First-principles data

With r²SCAN+rVV10, we obtain for the reaction O-H* + SiH2(NMe2)2 → O-SiH2(NMe2)* + HNMe2 (first ligand exchange) on α-cristobalite SiO2(101) surface with 4.9 single silanol groups/nm² (slab area 1.63 nm² per cell) (remark: not checked against measurements) an energy change on reactant adsorption (adsorbed minus separated) of -0.95 eV and an energy of the separated products relative to the separated reactants for the best site identified of -1.05 eV.